DFT results

According to r2SCAN (on a learned potential's structures, which DFT didn't relax again where its forces were small, with any size correction from that potential's own relaxations), monoclinic Ca3V2O8 [C2/m, monoclinic] (remark: here with no correction for the supercell's size) has a diffusion barrier of interstitial copper along the most favourable path of 0.52 eV.

At the r2SCAN (on a learned potential's structures, which DFT didn't relax again where its forces were small, with any size correction from that potential's own relaxations) level, orthorhombic BeScAlO4 [Pnma, orthorhombic] (ion: Cu, by: interstitial, directions: 1) shows a diffusion barrier of interstitial copper along the most favourable path of 1.06 eV.